DFT results

[DD-PBE0 on HSE06 geometries] baddeleyite-type hafnium(IV) oxide, lutetium–tantalum complex (Lu_Hf–Ta_Hf), charge +1, spin 1/2, about C1 symmetry, nucleus: Ta with 7 O at 1.91 to 2.21 Å, part of the defect, 3.71 Å from the atom with the most spin (remark: transition-metal guests' couplings missed their lab check; the PAW potential made test molecules' isotropic parts too large; the isotropic part lacks core polarization): isotropic part a_iso of the ¹⁸¹Ta hyperfine tensor = -3.05 MHz